1. LiTaO3 (R-3c): r2SCAN a-axis lattice constant 5.187 angstrom, lattice parameter c 13.70 angstrom, mass per unit volume 7.364 g/cm3, average distance from each atom to its closest neighbor 1.968 angstrom, average distance from Li to its 3 nearest neighbors 1.963 angstrom [expt.: a = 5.22, c = 13.763 Å (trigonal); LiTaO3 (trigonal, R3c): density 7.45 g/cm³ (single crystal, 298 K)]
2. SnC (P6₃mc), neutral Sn vacancy (site 2 of 2), 32-atom simulation cell: revPBE+D3(BJ) largest on-site spin moment 0.439 μ_B
3. ordered Hf₀.₅Zr₀.₅SeS, two-dimensional crystal: HSE06 (remark: doubtful: it includes the strain energy of another functional's geometry) E_mix (reference: HfZrS₄ and HfZrSe₄ sheets of the same type) 2.361 meV atom⁻¹
4. Hf₂Ti₂CN (Pm): PET-OMAD-S (machine-learned potential) Voigt–Reuss–Hill shear modulus 118.2 GPa, isotropic Young's modulus in the Voigt–Reuss–Hill (VRH) scheme 291.2 GPa, Poisson's ratio from the Hill-averaged bulk and shear moduli 0.231